DFT results

Q: What does kinetic Monte Carlo on r²SCAN (VASP) give for oxygen on Mo(110), after 10 L of O2 at 300 K?
A: The oxygen coverage θO is 0.25 ML.